Computed values

Compound & Symmetry & Method & Result & experimental value \\
\hline
SrLuSb & I4/mmm & DFT (r2SCAN) & volumetric mass density 6.651 g/cm3; ⟨d$_{NN}$⟩ 3.273 Å; unit-cell parameter a 4.742 Å; cell parameter along the c axis 17.07 Å; average distance from the Lu site to its 8 nearest neighbors 3.268 Å & - \\
CaC$_2$ & P4$_2$/mnm & r2SCAN+rVV10 & volumetric mass density 2.074 g/cm3; ⟨d$_{NN}$⟩ 1.661 Å; unit-cell parameter a 4.394 Å; cell parameter along the c axis 5.317 Å; average distance from the Ca site to its 2 nearest neighbors 2.482 Å & CaC2 (C11 tetragonal, I4/mmm): density 2.22 g/cm³ \\
LiCaAs & P6$_3$/mmc & DFT (r2SCAN) & volumetric mass density 3.264 g/cm3; ⟨d$_{NN}$⟩ 2.726 Å; unit-cell parameter a 4.359 Å; cell parameter along the c axis 7.538 Å; average distance from the Ca site to its 12 nearest neighbors 3.144 Å & - \\
YLuHgO$_2$ & I4mm & DFT (r2SCAN) & volumetric mass density 9.209 g/cm3; ⟨d$_{NN}$⟩ 2.432 Å; unit-cell parameter a 3.920 Å; cell parameter along the c axis 11.65 Å; average distance from the Hg site to its 22 nearest neighbors 3.564 Å & - \\